Simulation summary

- ScHf₂N₃ (P-3m1), vanadium atom occupying a Hf lattice site, 1 in 8: r2SCAN (remark: doubtful) density of states within about 0.4 eV of the Fermi level 0.238 states/eV per atom, net spin moment of the cell 2.193 μB, largest spin moment on one atom 1.940 μB
- ScRhCoSi₂ (I-4m2), Rh_Co× center, 25-atom cell: r2SCAN density of states within about 0.4 eV of the Fermi level 0.427 states/eV per atom
- GaSb, Mn_Ga center, 1 in 16: PBEsol+SOC largest spin moment on one atom 3.848 μB, largest orbital moment on one atom, in size 0.041 μB
- Gd₂Tl(11-20) (P6₃/mmc), 5.4 Å film: HISS magnetic moment 5.10 μB per atom